Computed values

* Pb₂SnSeTe₂ (space group Imm2), (010) in-plane biaxial strain of +1.6%: GGA-PBEsol energy relative to the unstrained cell 5.633 meV/atom, mean in-plane stress, positive in tension 1.729 GPa